We ran r2SCAN on SrPt8P2 (space group C2/m) and found that its average Sr Bader charge is 1.44 e, its average Pt Bader charge is -0.27 e and its average P Bader charge is 0.35 e.
When Y2RuZn3 (space group R-3m) is calculated with r2SCAN, the interband contribution to ε2 at 3 eV is 12 and the interband contribution to ε2 at 5 eV is 6.5.
We ran r2SCAN on Hf₂N (space group I4₁/amd) and found that its reflectance at a wavelength of 450 nm is 52 %, its reflectance at a wavelength of 550 nm is 49 %, its reflectance at a wavelength of 633 nm is 55 % and its reflectance at a wavelength of 650 nm is 56 %.
We ran r2SCAN on Na3Y2InO6 (space group C2/m) and found that its DOS effective mass md* of the conduction band is 0.43 m_e, its conduction-band effective DOS at room temperature is 7.2e+18 cm^-3, its energy separation to the next conduction band is 2.61 eV, its effective mass of a hole (m*h) is 4.5 m_e, its m*_DOS,h is 5.2 m_e and its effective density of states at the valence band edge at room temperature is 3e+20 cm^-3.
When SrWON2 (space group Pmc21) is calculated with r²SCAN shifted to the HSE06 gap, the refractive index at 589 nm for light polarized along a is 4.20, the b-axis refractive index at 589 nm is 2.85 and the index of refraction for c-polarized light (589 nm) is 2.99.
We ran r²SCAN+U on Cu₃LaNi₄O₁₂ (space group Im3̄) and found that its magnetic moment is 0.20 Bohr magnetons per atom.
When the 121Sb Mössbauer spectrum of Y4SbAs2Te (space group P2/m) is calculated with r²SCAN+rVV10, the Sb Mössbauer isomer shift with respect to InSb is 1.59 mm/s, the Sb Mössbauer quadrupole coupling constant e²qQ is 0.38 mm/s, the electric field gradient Vzz at Sb is 0.88 ×10²¹ V/m² and the EFG asymmetry (Sb) is 1.
We ran r2SCAN on KS₄ScSi (space group P2₁) and found that its ⟨V_Bader⟩(K) is 22.0 Å^3, its ⟨V_Bader⟩(Sc) is 10.7 Å^3, its ⟨V_Bader⟩(Si) is 5.2 Å^3 and its ⟨V_Bader⟩(S) is 31.3 Å^3.